Task: estimate the SevenNet-0 (machine-learned potential) result for orthorhombic NbNiPt in Pmmm (1 + 1 superlattice).
Answer: incompressibility 206 GPa

Task: estimate the PET-OMat-S (machine-learned potential) result for tetragonal LaYC<sub>4</sub> in P4/nmm (2 + 2 superlattice).
Answer: incompressibility 99 GPa